Crystal & Symmetry & System & Functional & Remark & Surface energy [J/m²] \\
\hline
cubic SnTe (001) & - & slab thickness = 9.4 Å & SevenNet-l3i5 (machine-learned potential) & - & 0.20 \\
Pr (0001) & P63/mmc & slab thickness = 8.3 Å & r²SCAN+rVV10 & doubtful & 0.56 \\